First-principles data

* ZrSi2 [Cmcm], +3% uniaxial strain along [100]: GGA-PBEsol DOS within ~0.2 eV of E_F 0.262 states/eV per atom, strain energy per atom 8.944 meV/atom, uniaxial stress (+ tensile, − compressive) 5.779 GPa
* TlLi3 [Fm-3m, cubic], +1% (111) biaxial strain, out-of-plane dimension fixed: r²SCAN DOS within ~0.2 eV of E_F 0.369 states/eV per atom, Fermi-surface average of v_F 9.000 10⁵ m/s, strain energy per atom 0.743 meV/atom, ⟨σ_∥⟩ (tension positive) 0.625 GPa